The Mg_Cu–Cl_Cu defect pair in Cu (Fm-3m) (cell with 108 lattice sites, actual separation 4.42 Å, nominal site separation 4.37 Å, 2 mutual host neighbours) was studied in r²SCAN (remark: this method missed its lab check on indium's pairs in Cu and Ag), where its binding energy (positive for attraction) equals 0.002 eV.
Within optB88-vdW//r2SCAN+rVV10, the reaction O-H* + SiMe2(NMe2)2 → O-SiMe2(NMe2)* + HNMe2 (SiMe2(NMe2)2 = bis(dimethylamino)dimethylsilane) on disordered RuO2 layer on Ru(0001), with 3.8 OH per nm² (a model of ruthenium's native oxide) (1.57 nm² cell) (remark: r2SCAN+rVV10 missed its lab check on barriers; a higher saddle may lie on the way; includes a change of the surface's moments; includes a rearrangement of the surface; its electronic state is in doubt; one patch of a glass that a learned potential made) is found to have an E_a from the adsorbed state of 0.48 eV.
Within rev-vdW-DF2, the CCHCHCH(C)O adsorbate on Ir(211) is found to have a minimum bond length from adsorbed-species carbon to surface iridium of 1.98 Å, a minimum bond length from adsorbed-species oxygen to surface iridium of 1.97 Å, a longest carbon-carbon bond length in the adsorbate of 1.55 Å, a longest carbon-hydrogen bond length in the adsorbate of 1.11 Å and a length of the C–O bond in the adsorbed state of 1.43 Å.
Within r²SCAN, a Ga atom (bonded to 4 O; 3.94 Å from the defect) at an O vacancy holding one H (charge -1; as H on metal; the missing O was bonded to 3 In and 1 Ga; nearest metals In at 1.8 Å, In at 2.4 Å, Ga at 2.6 Å, In at 3.5 Å and In at 3.6 Å) in amorphous In-Ga-Zn-O (In:Ga:Zn = 2:1:1) (remark: such values missed their lab check; a learned potential made the glass; it may ionize in a larger cell; metals trap two of the electrons, and in HSE06 such forms are almost never as stable as charge +1; includes a lasting rearrangement of the glass) is found to have a ⁷¹Ga quadrupolar coupling constant C_Q of -7.2 MHz and an EFG asymmetry parameter η of 0.74.
the gas-phase dissociative ionization e⁻ + HfCl3(NHtBu) → HfCl3 + NHtBu⁺ (rearranged) + 2 e⁻ was studied in B2GP-PLYP-D3(BJ)//ωB97X-D3(BJ) (remark: not checked against measurements), where its thermochemical threshold at 0 K equals 9.58 eV.
Within r2SCAN+rVV10, the reaction Ru(EtCp)2 → C14H17Ru* + H* (by C-H scission, and then H2O leaves to the gas; Ru(EtCp)2 = bis(ethylcyclopentadienyl)ruthenium) at a full inhibitor layer of aniline (bound by aniline + OH* → C6H6N* + H2O; 4.2 per nm²), less one molecule per cell, on Cu2O(100) model of the Cu native oxide, with 5.6 bridging OH sites per nm² (slab cell with a surface area of 1.43 nm²) (remark: not checked against measurements) is found to have an adsorbed-product state energy with respect to the isolated reactants of 0.36 eV and a reaction energy between isolated reactants and isolated products of 1.39 eV.
Within ωB97X-D3(BJ), the TS for the homogeneous vapor-phase exchange of ligands that converts SiCl(CH3)3 and Zn(C2H5)2 into Si(CH2CH3)(CH3)3 and Zn(C2H5)Cl (on the S = 0 spin surface) is found to have a magnitude of the imaginary wavenumber of 196 cm^-1, a d(Si–Zn) of the additional bond between the reactants of 2.72 Å, a Mayer bond order of the additional Si–Zn bond between the two reactants of 0.14 and a Hirshfeld fragment charge (first reactant) of -0.05 e.
Within rev-vdW-DF2, an ordered monolayer of the thiol C8H18S (R-SH → RS* + H*, R = octyl, H* on a surface anion) on clean monoclinic HfO2(-111) (remark: this kind of calculation missed its lab check; at one density or more, protons moved, so the layer isn't quite the equation's product) is found to have a preferred areal density based on per-molecule energy (2.29 versus 4.58) of 2.29 molecules/nm².